Crystal, Space group, Case, Theory, Remark, Electron effective mass [m_e]
SnHf2SSe5, Cm, -, rev-vdW-DF2, doubtful: the gap is so narrow that the bands may be inverted, 0.64
CSe2, Pa-3, -, rev-vdW-DF2, -, 1.71
C6H8N2O2, P2_1/c, under 2 GPa pressure, HSE06+D3(BJ), -, 2.24
Cs4Li2PBi, Amm2, -, DFT (LDA), -, 0.17